formula	symmetry	method	conduction-band effective mass [mₑ]
ordered GaP0.6As0.4	Imm2	GGA-PBEsol	0.08